Simulation summary

CoRu2Sc3 (space group Cmmm), (010) face, d_slab = 13.3 Å by BEEF-vdW -> calculated E_gap 0.00 eV
SnSeTe, point defect In_Sn in a sheet, 1 of 8 replaced by DFT-LDA (remark: doubtful) -> electron work function 5.67 eV